First-principles data

When Pt2Cu5Ge in Pbam is calculated with r²SCAN, the enthalpy of formation is -0.19 eV/atom.
When barium uranate(IV) (BaUO3) in Pnma is calculated with r2SCAN+rVV10, the enthalpy of formation is -3.45 eV/atom. As measured, BaUO3 (phase not stated) has a formation enthalpy of -1690 kJ/mol (single crystal, 298.15 K, selected value from critical review).
When Sr4PdCu3 in Pmm2 is calculated with r²SCAN, the enthalpy of formation is -0.20 eV/atom.
When HgTi6N4 in Cmcm is calculated with r2SCAN+rVV10, the enthalpy of formation is -1.53 eV/atom.
We ran HSE06+D3 on InGeSe3 in P-31m and found that its enthalpy of formation is -0.50 eV/atom.
We ran HSE06 on ordered W0.5Mo0.5O3 in Amm2 and found that its enthalpy of formation is -2.00 eV/atom.
When GdPt2In5Sn2 in I4/mmm is calculated with r²SCAN, the enthalpy of formation is -0.53 eV/atom.
When AgCd2GaSe2S2 in Fmm2 is calculated with r2SCAN+rVV10, the enthalpy of formation is -0.66 eV/atom.